DFT results

## ordered Si₀.₅Ge₀.₅ in P3m1
DFT-HSE06 results
E_form: 0.02 eV atom⁻¹

## ordered In₀.₂₅Ga₀.₇₅P₀.₇₅Sb₀.₂₅ in P3m1
DFT-HSE06 results
E_form: -0.33 eV atom⁻¹